First-principles data

the dissociation of adsorbed HCOOH into adsorbed CHOH and O on I-precovered Mo(321) (5.4 I atoms per nm²) (1.11 nm² cell) was studied in RPBE//rev-vdW-DF2 (remark: the layer rearranges into a higher form than its reference, and a lower one may exist; any barrier to entering the layer is left out), where its energy of the transition state relative to the gas-phase reactant equals 1.01 eV.

the dissociation of adsorbed RhH(PF$_3$)$_4$ into adsorbed Rh(PF$_3$)$_4$ and H on O-precovered Rh(111) (7.6 O atoms per nm²) (1.57 nm² cell) was studied in rev-vdW-DF2 (remark: this method missed its lab check on clean surfaces' barriers; the layer has a lower arrangement that the search missed; the search may have missed a lower arrangement of the layer), where its energy of the transition state relative to the gas-phase reactant equals 0.28 eV.

the transfer of one hydrogen atom from Si$_3$H$_8$* to the surface, leaving SiH$_3$SiHSiH$_3$*, on NiSi(111) (Ni/Si-terminated, 2.6 preadsorbed PF$_3$/nm²) (1.16 nm² cell) was studied in rev-vdW-DF2 (remark: this method missed its lab check on clean surfaces' barriers; any barrier to entering the layer is left out), where its energy of the transition state relative to the gas-phase reactant equals -0.27 eV.

Within optB88-vdW//rev-vdW-DF2, the elementary step CH$_3$CH$_2$OH* ⟶ CH$_2$CH$_2$OH* + H* on a Ru(0001) surface precovered with hexafluoroacetylacetonate at 1.3 nm⁻² (1.59 nm² cell, hfac: hexafluoroacetylacetonate) (remark: the same calculation in rev-vdW-DF2 missed its lab check on clean surfaces' barriers; any barrier to entering the layer is left out) is found to have an energy of the transition state relative to the gas-phase reactant of -0.59 eV.

the reaction H2O* → OH* + H* on Ir(211) precovered with 1.6 acac per nm² (1.82 nm² cell, acac: acetylacetonate) was studied in r²SCAN+rVV10//rev-vdW-DF2 (remark: the same calculation in rev-vdW-DF2 missed its lab check on clean surfaces' barriers; the layer has a lower arrangement that the search missed; counts from the reactant's rearranged layer; the top may be too high, as its layer is in a higher form than the reactant's; the search may have missed a lower arrangement of the layer; any barrier to entering the layer is left out), where its energy of the transition state relative to the gas-phase reactant equals -0.20 eV.

the reaction CH$_3$CHCH$_2$* → CH$_2$CHCH$_2$* + H* on Si-terminated IrSi(011) (axes b < a < c) precovered with 15.3 Si per nm² (1.57 nm² cell) was studied in optB88-vdW//rev-vdW-DF2 (remark: the same calculation in rev-vdW-DF2 missed its lab check on clean surfaces' barriers; the barrier may be too high, as the path starts above the reactants' lowest state; the layer is metastable), where its energy of the transition state relative to the gas-phase reactant equals -0.21 eV and its energy of the transition state less that on the clean surface, both relative to the gas equals 0.24 eV.

Within r²SCAN+rVV10//rev-vdW-DF2, the elementary step Si$_3$H$_8$* → SiH$_3$SiH$_2$SiH$_2$* + H* on tetragonal MoSi$_2$(112) (Si termination) with PF$_3$ pre-adsorbed at 4.0 per nm² (1.24 nm² cell) (remark: the same calculation in rev-vdW-DF2 missed its lab check on clean surfaces' barriers; the layer has a lower arrangement that the search missed; the surface itself rearranges; counts from the reactant's rearranged layer; the top may be too high, as its layer is in a higher form than the reactant's; the search may have missed a lower arrangement of the layer) is found to have an energy of the transition state relative to the gas-phase reactant of -0.17 eV and an energy of the transition state less that on the clean surface, both relative to the gas of 0.04 eV.

Within optB88-vdW//rev-vdW-DF2, the reaction AlH3(N(CH3)3)* → AlH3* + N(CH3)3* on Al-terminated RuAl(100) precovered with 13.0 F per nm² (1.07 nm² cell) (remark: the same calculation in rev-vdW-DF2 missed its lab check on clean surfaces' barriers; the surface itself rearranges; the layer rearranges into a higher form than its reference, and a lower one may exist; only an estimate, as no saddle converged) is found to have an energy of the transition state relative to the gas-phase reactant of -0.65 eV and an energy of the transition state less that on the clean surface, both relative to the gas of 0.68 eV.

Within rev-vdW-DF2, the surface reaction TiBr$_4$(ad) → TiBr$_3$(ad) + Br(ad) on the Si termination of C54-TiSi$_2$(111) in the presence of 17.6 preadsorbed H atoms per nm² (1.36 nm² cell) (remark: this method missed its lab check on clean surfaces' barriers; the layer has a lower arrangement that the search missed; the surface itself rearranges; the search may have missed a lower arrangement of the layer; may include a further rebuilding of the surface) is found to have an energy of the transition state relative to the gas-phase reactant of 0.31 eV.

the decomposition of AlCl₃* to AlCl₂* + Cl* over Al/Sc-terminated Al₃Sc(111) in the presence of coadsorbed N(CH₃)₂ (4.3 nm⁻²) (simulation cell of 1.16 nm² in the surface plane) was studied in r²SCAN+rVV10//rev-vdW-DF2 (remark: the same calculation in rev-vdW-DF2 missed its lab check on clean surfaces' barriers; the saddle has no imaginary mode on a rigid slab; the surface itself rearranges), where its energy of the transition state relative to the gas-phase reactant equals -0.99 eV.

Within r²SCAN+rVV10//rev-vdW-DF2, the dissociation of adsorbed Ta(CH$_3$)$_3$Cl$_2$ into adsorbed Ta(CH$_3$)$_2$Cl$_2$ and CH$_3$ on Al-terminated Al$_3$Ta(110) with 17.2 preadsorbed H atoms per nm² (1.4 nm² cell) (remark: the same calculation in rev-vdW-DF2 missed its lab check on clean surfaces' barriers; the surface itself rearranges; the layer rearranges into a higher form than its reference, and a lower one may exist; the search may have missed a lower arrangement of the layer; may include a further rebuilding of the surface; any barrier to entering the layer is left out; only an estimate, as no saddle converged; DFT didn't follow the whole path) is found to have an energy of the transition state relative to the gas-phase reactant of 0.23 eV.

the reaction Cu(P(CH3)3)(Cp)* → Cu(Cp)* + P(CH3)3* on Al-terminated θ-CuAl2(001) precovered with 6.0 C2H5 per nm² (1.83 nm² cell) was studied in RPBE//rev-vdW-DF2 (remark: the surface itself rearranges; the layer rearranges into a higher form than its reference, and a lower one may exist; the search may have missed a lower arrangement of the layer; getting through the layer probably has a higher barrier), where its energy of the transition state relative to the gas-phase reactant equals 3.61 eV.